DFT results

* akimotoite (MgSiO₃) in R3̄, #148, (112̄0) slab, 4.7 Å slab: r2SCAN conduction band minimum below the vacuum level 2.31 eV
* HfTeS, 2D slab: PBE conduction band minimum below the vacuum level 4.84 eV
* BiSbTe3 in R3m, sheet, 2 layers: PBEsol+D3(BJ) conduction band minimum below the vacuum level 4.47 eV
* rock-salt RbBr in Fm-3m, (110) surface, 14.9 Å film: PBE0@PBE conduction band minimum below the vacuum level 1.11 eV
* Zn3S2Se in Imm2, (100) surface, 7.7 Å film: PBE+D4 conduction band minimum below the vacuum level 3.58 eV
* moganite (SiO₂) in C2/c, #15, (001) slab, 3.4 Å slab: PBEsol conduction band minimum below the vacuum level 3.68 eV; vs measured: SiO2 (amorphous): electron affinity = 0.9 eV (298 K)
* BiSbO₄ in Cmmm, #65, (010) slab, 14.9 Å slab: PBE+D4 conduction band minimum below the vacuum level 4.97 eV
* cubic CdF₂, (111) slab, 12.7 Å slab: PBE conduction band minimum below the vacuum level 5.20 eV; vs measured: CdF2 (fluorite, Fm-3m): electron affinity = 4 eV (single crystal, photoemission yield)
* SnSe₂, 2D slab: LDA conduction band minimum below the vacuum level 5.53 eV
* MgTe in P6₃mc, #186, (101̄0) slab, 7.9 Å slab: HSE06@PBE conduction band minimum below the vacuum level 3.29 eV
* HfSiTe₄ in Cmc2₁, #36, (110) slab, 7.6 Å slab: LAK conduction band minimum below the vacuum level 4.22 eV
* LiOH, neutral hydrogen vacancy defect (VH) in a sheet, 24 atoms per supercell: HSE06@PBE (remark: doubtful) conduction band minimum below the vacuum level 3.32 eV
* YSc₂InN₄ in I4̄m2, #119, (100) slab, 11.6 Å slab: PBE conduction band minimum below the vacuum level 2.71 eV
* ordered In₂S₁.₅Te₁.₅ in Cm, #8, 2D slab, layer count 1: PBE+D3(BJ) (remark: doubtful) conduction band minimum below the vacuum level 5.16 eV
* cubic BAs, (110) slab, 11.8 Å slab: HSE03 conduction band minimum below the vacuum level 4.73 eV
* ordered Hf₀.₂₅Zr₀.₅Ti₀.₂₅O₂ in Cmmm, #65, (010) slab, 10.3 Å slab: PBE conduction band minimum below the vacuum level 5.26 eV